| Crystal | Space group | Theory | V/N [Å^3/atom] |
|---|---|---|---|
| Ga3As2N | Cmc21 | LDA | 17.9 |